Computed values

Compound; Space group; Case; Method; Remark; Result
B on Ti's site in amorphous Ti42Si8N50; -; mean over sites; r2SCAN; a learned potential made the glass; "Bader charge of B 1.99 e; Bader volume of B 3.0 Å³; magnetic moment of B 0 μB; distance from B to its nearest atom 1.49 Å"
hexagonal BN; -; H–C complex (Hᵢ–C_N), defect charge 0, lattice constants taken from experiment; r2SCAN; -; "Bader charge of B (mean over 3 atoms 1.7 Å from the defect's centre) 2.13 e; Bader charge of N (mean over 6 atoms 2.7 Å from the defect's centre) -2.22 e; Bader charge of B (one atom 2.7 Å from the defect's centre) 2.21 e; Bader charge of B (one atom 3.0 Å from the defect's centre) 2.22 e; Bader charge of N (mean over 3 atoms 3.0 Å from the defect's centre) -2.22 e; Bader charge of B (mean over 3 atoms 3.9 Å from the defect's centre) 2.22 e"
Sc-Al compound ScAl; Pm3̄m; B at a vacancy trap on the Al sublattice, B coordinated by 8 Sc and 6 Al; r2SCAN; -; "Bader charge of B -1.86 e; Bader volume of B 21.6 Å³"